DFT results

Within DFT (r2SCAN), a (100)-oriented ordered MgSe0.5S0.5 surface (Pna21, orthorhombic) is found to have a specific surface energy of 0.56 J m⁻².
The (001) surface of MnGe3O8 (Immm) was studied in DFT (r2SCAN), where its specific surface energy equals 1.20 J m⁻².
Within DFT (r2SCAN), a (411)-oriented Cu4Zn3Sn surface (Im-3m, cubic) is found to have a specific surface energy of 0.89 J m⁻².
a (11-23)-oriented LiGa3SnP4 surface (R3m, rhombohedral) was studied in r²SCAN+rVV10, where its specific surface energy equals 0.96 J m⁻².
Within r²SCAN+rVV10, a (210)-oriented Zn2SiO4 phase III surface is found to have a specific surface energy of 0.97 J m⁻².
Within DFT (r2SCAN), a (211)-oriented ordered In2.5Ga0.5Pb2 surface (P4/m, tetragonal) is found to have a specific surface energy of 0.35 J m⁻².
Within DFT (r2SCAN), a (111)-oriented LaLu2Si6N11 surface (P4bm, tetragonal) is found to have a specific surface energy of 1.74 J m⁻².
a (001)-oriented Mg2Si5N8 surface (Cc, monoclinic) was studied in DFT (r2SCAN) (remark: may be polar), where its specific surface energy equals 2.51 J m⁻².
a (100)-oriented Ag3Sn2Ge3P6 surface (I-43m, cubic) was studied in r²SCAN+rVV10 (remark: may be polar), where its specific surface energy equals 0.99 J m⁻².
Within r²SCAN+U, a (11-2)-oriented PbCu2O2 surface (C2/c, monoclinic) is found to have a specific surface energy of 0.49 J m⁻².
Within DFT (r2SCAN), a (103)-oriented ThNi2Si2 surface (I4/mmm, tetragonal) (no spin) is found to have a specific surface energy of 1.53 J m⁻².
The (211) surface of Fe3Rh (I4/mmm) was studied in DFT (r2SCAN), where its specific surface energy equals 2.56 J m⁻².